crystal	symmetry	system	theory	remark	result	observed
half-Heusler VFeSb	-	-	HSE06	-	calculated VBM–CBM gap 0.0 eV	-
Sc4CS2	Cmmm	-	r²SCAN	-	ρ 3.30 g cm⁻³; energy relative to the most stable decomposition products 38 meV atom⁻¹; energy of cohesion 5.72 eV atom⁻¹; electronic DOS g(EF) 0.45 per eV per atom	-
NaTc3Sb2	C2/m	-	r²SCAN	-	formation energy -0.2 eV atom⁻¹	-
YCu9Sn2	P4/mbm	(110) surface	r²SCAN	on the Cu2Sn side of (110), with the saddle 0.38 eV below the gas	dissociative adsorption barrier of gas-phase CO2 (r2SCAN) 0.00 eV	-
AuBe5-type HfNi5	-	-	r²SCAN	-	net spin moment 0.2 μ_B/atom	-
monoclinic lanthanum dititanate	-	Na(i) defect	r2SCAN, against HSE06's band edges	-	donor ionization energy ΔED from the conduction band edge 0.40 eV; depth of the defect's deepest level from the nearer band edge 0.40 eV	-
CsSb3O8	C2/c	-	r²SCAN	-	clamped-ion permittivity ε∞ computed with the r2SCAN functional 2.91	-
LiCu2PSe4	I-42m	-	r2SCAN+rVV10	-	ρ 4.78 g cm⁻³; energy relative to the most stable decomposition products 15 meV atom⁻¹; energy of cohesion 3.46 eV atom⁻¹	-
Zr2TiN	C2221	-	r²SCAN	-	average volume per atom 17 Å3/atom	-
wolframite InTaO4	P2/c	(100) surface	band alignment in G0W0 (on r2SCAN's bands)	-	E_vac − E_VBM at the G0W0 level 7.17 eV; E_vac − E_CBM (G_0W_0) 1.41 eV	-
Fe5Al8(211) slab	I-43m	-	r²SCAN	-	surface energy σ 1.7 J m-2	-
RuZn3	I4/mmm	-	r²SCAN	-	largest local moment 0.72 μB; saturation magnetization 0.00 T; modulus of the electron spin polarization P(EF) 0.00 %; energy of the lowest non-ferromagnetic order relative to the ferromagnetic state -10 meV per magnetic atom	-
Y2MgGe2(221) slab	P4/mbm	-	PBEsol	-	work function φ 3.6 eV	-
ZrSi53	F-43m	-	HSE06	-	calculated VBM–CBM gap 1.2 eV	-
GdHg3	P63/mmc	(10-10) surface	r²SCAN	-	surface energy σ 0.6 J m-2	-
Li4FeNbW2O12	P1	-	r²SCAN	-	net spin moment 0.0 μ_B/atom	-
Bi2TeS2	R3m	-	r2SCAN+D4	-	average volume per atom 29 Å3/atom	-
PrAgAsP	Pnma	-	r2SCAN+rVV10	-	ρ 6.94 g cm⁻³; energy relative to the most stable decomposition products 42 meV atom⁻¹; electronic DOS g(EF) 0.14 per eV per atom	-
Sc32SiSb31	Im-3m	-	PBEsol	-	average volume per atom 23 Å3/atom	-
La3GaO6	Cmc2_1	neutral Va(La) defect, La-rich growth conditions	r²SCAN	-	E_f 12.5 eV	-
Zn3BeTe4	I-42m	neutral Va(Te) defect	r2SCAN+rVV10	-	net moment change per monovacancy (ΔM_vac) 0.00 μB	-
BaAl2Ti2O8	C2/c	-	G0W0 with spin-orbit coupling	-	calculated VBM–CBM gap 7.5 eV	-
SrUO4	R-3m	-	r²SCAN	-	shear modulus G 55 GPa; elastic modulus (E) 148 GPa	-
Bi3SiS6	Cmc2_1	-	r2SCAN+rVV10	-	ρ 5.70 g cm⁻³; energy relative to the most stable decomposition products 99 meV atom⁻¹; energy of cohesion 3.52 eV atom⁻¹; electronic DOS g(EF) 0.47 per eV per atom	-
ZnSiBiSb	R3m	(10-14) surface	PBEsol	-	surface energy σ 0.3 J m-2	-
SrCa2P2	P-3m1	-	r²SCAN	-	bulk elastic modulus 44 GPa	-
NiAl2S4	P-3m1	-	r2SCAN+rVV10	-	calculated VBM–CBM gap 1.3 eV	-
rock salt zirconium nitride(100) slab	-	-	r²SCAN	-	r2SCAN E_ads(H2O, molecular) -0.66 eV	-
pyrochlore scandium disilicate	-	-	r²SCAN	-	formation energy -3.4 eV atom⁻¹	-
TlF (thallium fluoride)	Pm-3m	-	r2SCAN+rVV10	-	formation energy -1.8 eV atom⁻¹	TlF (Pbcm): formation enthalpy = -324.7 kJ/mol (298 K)
Y3Fe2Si3	Cmcm	compare: mixture	RPBE	-	electronic band gap from the Hammer–Hansen–Nørskov (RPBE) functional 0.00 eV	-
NbFeAl	Amm2	-	r²SCAN	-	average volume per atom 15 Å3/atom	-